Formula; Space group; System; Functional; Distance from the Mn atom to its nearest neighbour, N (charge +1) [Å]; Displacement of the Mn atom from the lattice site (charge +1) [Å]; Distance from the Mn atom to its nearest neighbour, N (charge 0) [Å]; Displacement of the Mn atom from the lattice site (charge 0) [Å]; Distance from the Mn atom to its nearest neighbour, N (charge -1) [Å]; Displacement of the Mn atom from the lattice site (charge -1) [Å]
Si2CN4; Aea2; Mn on Si's site; r²SCAN; 1.74; 0.03; 1.84; 0.16; 1.91; 0.23